Computed values

formula; space group; system; method; remark; result
W (110), bare; -; "tetrakis(dimethylamido)hafnium adsorbed on a full inhibitor layer of aniline (bound by aniline → C6H6N* + ½ H2; 2.0 per nm²), less one molecule per cell,, simulation cell cross-section 1.48 nm²"; r2SCAN+rVV10; -; "shortest distance from the molecule's N to the surface's W 2.17 Å; shortest distance from the molecule's Hf to the surface's W 3.00 Å; height of the precursor's Hf above the undisturbed layer's top heavy atom 0.3 Å; net Bader charge of the adsorbed molecule -0.26 e"
amorphous multicomponent oxide with In, Ga and Zn cations in a mole ratio of 3:1:2; -; "O atom (bonded to 2 In and 2 Zn; 3.37 Å from the defect) (the higher in shift of 2 such) at an O vacancy holding one H (charge +1; as H on metal; the missing O was bonded to 3 In; nearest metals In at 2.1 Å, In at 2.2 Å, In at 2.6 Å, Zn at 3.3 Å and Zn at 3.5 Å)"; DFT-r2SCAN; "not checked against measurements; a learned potential made the glass; without the cell's charged background, about 0.2 eV higher per unit of positive charge; with the core hole its sign may differ"; "initial-state O 1s binding-energy shift (relative to its element's mean in the defect-free film) 0.36 eV; initial-state O 1s binding-energy shift (relative to the same atom without the defect) 0.00 eV"
Al2O3 on the cation-terminated (001) face of In0.5Ga0.5As; -; "Ga atom (bonded to 3 As at 2.38 to 2.44 Å; 3.2 Å from the defect's centre; 3.9 Å into the In0.5Ga0.5As from the interface) at an As vacancy (charge +1; 1.9 Å into the In0.5Ga0.5As from the interface) in a stack"; r2SCAN ΔSCF on HSE06 geometries; "atoms' shifts narrowly missed their lab check; one small model of the interface; the alloy is an ordered stand-in"; core-level Ga 2p binding-energy shift (relative to the same atom without the defect) 0.46 eV
BN; F-43m; Fe on B's site, charge +1, no free-carrier scattering, 1e20 defects/cm³; PBEsol (partly with r2SCAN force constants) + T-matrix and Boltzmann transport; "the same calculation in r2SCAN missed its lab check on dopants that give free carriers; the defect's scattering is probably a little low; from a small supercell, whose images affect the defect strongly"; "lattice thermal conductivity at 300 K (free paths limited by boundaries to 20 nm) 58.4 W/(m K); lattice thermal conductivity at 300 K (free paths limited by boundaries to 100 nm) 143 W/(m K); lattice thermal conductivity at 300 K (free paths limited by boundaries to 1000 nm) 248 W/(m K)"